MoC (space group P6_3mc) by DFT (PBE) => DOS within ~0.2 eV of E_F 0.409 states/eV per atom
Pd2Ni2GeSi3 (space group Pm) by r2SCAN meta-GGA => DOS within ~0.2 eV of E_F 0.284 states/eV per atom
ScTaAl2 (space group Pmn21), +2% biaxial strain in the (001) plane by DFT (PBE) => DOS within ~0.2 eV of E_F 0.623 states/eV per atom
rock-salt NbC (space group Fm-3m) by WC => DOS within ~0.2 eV of E_F 0.366 states/eV per atom, average Fermi velocity 8.111 10⁵ m/s, isotropic shear modulus μ (Hill approximation) 212.6 GPa, Hill Young's modulus E_H 522.4 GPa, C11 708.4 GPa, C12 126.7 GPa [lab value: shear modulus 167 GPa (average shear modulus), Young's modulus 580 GPa, C11 620 GPa (rock salt, single crystal), C12 200 GPa (rock salt, single crystal)]